Computed values

Crystal, System, Method, Remark, Reaction threshold energy from thermochemistry at 0 K [eV]
electron-attachment-induced cleavage of vapor-phase PBr3 into neutral PBr2 and the atomic bromine anion, -, PBE0-D3(BJ)//ωB97X-D3(BJ), not checked against measurements, -0.69
gas-phase dissociative ionization e⁻ + Ru(acac)(cod) → Ru(cod) + acac⁺ (rearranged) + 2 e⁻, "acac: acetylacetonato, cod: 1,5-cyclooctadiene", B2GP-PLYP-D3(BJ)//ωB97X-D3(BJ), not checked against measurements, 12.50
"gas-phase electron–CFBr collision process yielding the CF⁺ fragment ion, a neutral Br atom and 2 free electrons", -, r2SCAN-D4//ωB97X-D3(BJ), -, 12.29
gas-phase ion-pair formation e⁻ + AsH2(NHtBu) → AsH2⁻ + NHtBu⁺ (rearranged) + e⁻, -, B2GP-PLYP-D3(BJ)//ωB97X-D3(BJ), not checked against measurements, 6.31
gas-phase dissociative ionization e⁻ + Zr(NMe2)2(OH)2 → Zr(NMe2)(OH)2 + NMe2⁺ + 2 e⁻, -, PBE0-D3(BJ)//ωB97X-D3(BJ), "not checked against measurements; a ground state's spin is unsure; the ion is taken intact, though it has a lower isomer", 12.21
the gas-phase dissociative ionization e⁻ + Zr(SiH3)4 → Zr(SiH3)3 + SiH3⁺ + 2 e⁻, -, r2SCAN-D4//ωB97X-D3(BJ), not checked against measurements, 10.54
the gas-phase dissociative ionization e⁻ + HfCl2(NH2) → HfCl2 + NH2⁺ + 2 e⁻, -, ωB97M-V//ωB97X-D3(BJ), not checked against measurements, 15.53
gas-phase dissociative electron attachment e⁻ + GaH2(NMe3) → GaH2⁻ + NMe3, -, B2GP-PLYP-D3(BJ)//ωB97X-D3(BJ), not checked against measurements, -0.09
the gas-phase dissociative ionization e⁻ + NFBr → NF + Br⁺ + 2 e⁻, -, CCSD(T)//ωB97X-D3(BJ), not checked against measurements, 13.09
dissociative electron attachment to gas-phase SiF2(OH) yielding SiF(OH)⁻ + F, -, r2SCAN-D4//ωB97X-D3(BJ), not checked against measurements, 4.66
dissociative electron attachment to gas-phase MnBr(CO)5 yielding Mn(CO)5⁻ + Br, -, PBE0-D3(BJ)//ωB97X-D3(BJ), not checked against measurements; the double hybrid and the other functionals disagree, 0.16
dissociative electron attachment to gas-phase RuOCl2 yielding RuOCl⁻ + Cl, -, B2GP-PLYP-D3(BJ)//ωB97X-D3(BJ), not checked against measurements; a ground state's spin is unsure, 1.37
gas-phase dissociative ionization e⁻ + ZrCp(NH2)3 → Zr(NH2)3 + Cp⁺ + 2 e⁻, -, PBE0-D3(BJ)//ωB97X-D3(BJ), not checked against measurements, 12.23
the gas-phase dissociative ionization e⁻ + SiHFBrI → SiHFBr + I⁺ + 2 e⁻, -, ωB97M-V//ωB97X-D3(BJ), not checked against measurements, 13.51
gas-phase ion-pair formation e⁻ + GaMe2(iPr) → GaMe2⁺ + iPr⁻ + e⁻, -, PBE0-D3(BJ)//ωB97X-D3(BJ), not checked against measurements, 8.98
gas-phase dissociative electron attachment e⁻ + BCl2(NHtBu) → BCl(NHtBu)⁻ + Cl, -, PBE0-D3(BJ)//ωB97X-D3(BJ), not checked against measurements, 4.54
gas-phase EI fragmentation pathway SiF(OH)2 + e⁻ → Si(OH)2 + F⁺ + 2e⁻, -, B2GP-PLYP-D3(BJ)//ωB97X-D3(BJ), not checked against measurements, 21.93
the gas-phase dissociative ionization e⁻ + Si(OMe)(OEt) → Si(OMe) + OEt⁺ (rearranged) + 2 e⁻, -, CCSD(T)//ωB97X-D3(BJ), not checked against measurements, 11.13
gas-phase dissociative electron attachment e⁻ + Pd(hfac) → Pd + hfac⁻, hfac: hexafluoroacetylacetonato, r2SCAN-D4//ωB97X-D3(BJ), not checked against measurements, -0.61
the gas-phase dissociative ionization e⁻ + SeO3 → SeO2⁺ + O + 2 e⁻, -, ωB97M-V//ωB97X-D3(BJ), not checked against measurements, 13.50
"gas-phase electron–CrO2F2 collision process yielding the CrOF2⁺ fragment ion, a neutral O atom and 2 free electrons", -, CCSD(T)//ωB97X-D3(BJ), not checked against measurements; some of this molecule's thresholds have a large triples correction; spin-contaminated, 15.68
electron-induced dipolar dissociation of gaseous TaHF3 into F⁻ and TaHF2⁺, -, PBE0-D3(BJ)//ωB97X-D3(BJ), not checked against measurements, 10.83
electron-attachment-induced cleavage of vapor-phase IrOF2 into neutral IrOF and the atomic fluorine anion, -, B2GP-PLYP-D3(BJ)//ωB97X-D3(BJ), not checked against measurements, -0.27
the gas-phase dissociative ionization e⁻ + AlHBr2 → AlBr2⁺ + H + 2 e⁻, -, CCSD(T)//ωB97X-D3(BJ), not checked against measurements, 11.07
electron attachment to an isolated CF3COOH molecule with dissociation into neutral CF3CO and the OH⁻ anion, parent molecule: trifluoroacetic acid, B2GP-PLYP-D3(BJ)//ωB97X-D3(BJ), not checked against measurements, 2.84
electron-attachment-induced cleavage of vapor-phase SiCl3(NH3) into neutral SiCl2(NH3) and the atomic chlorine anion, -, ωB97M-V//ωB97X-D3(BJ), not checked against measurements, -1.39
electron-induced dipolar dissociation of gaseous SnOI into O⁻ and SnI⁺, -, r2SCAN-D4//ωB97X-D3(BJ), not checked against measurements, 9.13
dissociative electron attachment to gas-phase CH3CHF yielding CH3CH⁻ + F, parent molecule: 1-fluoroethyl radical, ωB97M-V//ωB97X-D3(BJ), not checked against measurements, 4.88
the gas-phase dissociative ionization e⁻ + BrF5 → BrF4 + F⁺ + 2 e⁻, -, ωB97M-V//ωB97X-D3(BJ), not checked against measurements, 19.83
electron-attachment-induced cleavage of vapor-phase SnOF into neutral SnF and the atomic oxygen anion, -, B2GP-PLYP-D3(BJ)//ωB97X-D3(BJ), not checked against measurements, 1.98
gas-phase ion-pair formation e⁻ + Al2Me6 → AlMe3⁺ + AlMe3⁻ + e⁻, -, PBE0-D3(BJ)//ωB97X-D3(BJ), not checked against measurements, 9.70
gas-phase reaction e + W(CO)3(PH3) → CO⁺ + W(CO)2(PH3) + 2e, -, PBE0-D3(BJ)//ωB97X-D3(BJ), not checked against measurements, 16.51